Cs2Sr2PBi (space group P4mm, #99) was studied in PBEsol, where its B_0 equals 17 GPa.